{"formula": "N-vacancy defect near the interface of pseudomorphically strained Al0.25Ga0.75N on GaN(0001)", "case": "in GaN, 6.2 Å from interface 2 (GaN (000-1), N face, against Al0.25Ga0.75N), 4 Ga neighbours", "xc": "HSE", "remark": "one site in one model; a metastable level; this method missed its lab check", "vertical trap level above EV of GaN, charge state +3 → +2 [eV]": 1.47, "reorganization energy in the final charge state, q = +3 → +2 [eV]": 0.95, "vertical trap level above EV of GaN, charge state +2 → +3 [eV]": -0.33, "reorganization energy in the final charge state, q = +2 → +3 [eV]": 0.85, "ΔQ = (Σ mi ΔR_i²)^½ between charge states +3 and +2 [amu^½ Å]": 4.0}
{"formula": "near-interface O vacancy in HfO2/GaN(0001)", "case": "2.5 Å inside the a-HfO2 layer, measured from interface 1 with the Ga-face (0001) of GaN, site bonded to 3 Hf atoms", "xc": "HSE", "remark": "one site in one model; one charge is only metastable; a lower structure may be missing; this method missed its lab check; includes rebonding", "vertical trap level above EV of GaN, charge state +1 → +2 [eV]": 2.40, "reorganization energy in the final charge state, q = +1 → +2 [eV]": 1.37, "ΔQ = (Σ mi ΔR_i²)^½ between charge states +2 and +1 [amu^½ Å]": 6.0}
{"formula": "N dangling bond bonded to two Si and one Ga, close to the interface of Si3N4 on polar GaN faces", "case": "GaN(0001)/a-Si3N4, Ga face, interface 1, distance 1.4 Å into a-Si3N4", "xc": "HSE", "remark": "one site in one model; the glass itself may hold the carrier; this method missed its lab check", "vertical trap level above EV of GaN, charge state 0 → -1 [eV]": 1.50, "reorganization energy in the final charge state, q = 0 → -1 [eV]": 0.90, "ΔQ = (Σ mi ΔR_i²)^½ between charge states 0 and -1 [amu^½ Å]": 1.9}
{"formula": "an N vacancy near the interface of Al2O3 on GaN(0001)", "case": "1.5 Å into the GaN from interface 1, the Ga face, (0001), of GaN against Al2O3, at a site bonded to 4 Ga", "xc": "HSE", "remark": "one site in one model; one charge is only metastable; not converged with the cell's size; this method missed its lab check; includes rebonding", "vertical trap level above EV of GaN, charge state -2 → -1 [eV]": 3.31, "reorganization energy in the final charge state, q = -2 → -1 [eV]": 0.81, "ΔQ = (Σ mi ΔR_i²)^½ between charge states -1 and -2 [amu^½ Å]": 6.8}
{"formula": "V_N near the SiO2/GaN interface on the polar faces of GaN", "case": "in GaN, 5.9 Å from interface 2 (GaN (000-1), N face, against SiO2), 4 Ga neighbours", "xc": "HSE", "remark": "one site in one model; a metastable level; this method missed its lab check", "vertical trap level above EV of GaN, charge state +2 → +1 [eV]": 1.35, "reorganization energy in the final charge state, q = +2 → +1 [eV]": 0.96, "vertical trap level above EV of GaN, charge state +1 → +2 [eV]": -0.34, "reorganization energy in the final charge state, q = +1 → +2 [eV]": 0.74, "ΔQ = (Σ mi ΔR_i²)^½ between charge states +2 and +1 [amu^½ Å]": 3.9}